With BLYP, we obtain for Mg₄SnPbP₄ (space group I4̄2m) (remark: doubtful: the cell and its end members may not have kept one structure) a Mg₂PbP₂–Mg₂SnP₂ mixing energy (P4̄m2 endmembers as reference) of 0.460 meV atom⁻¹.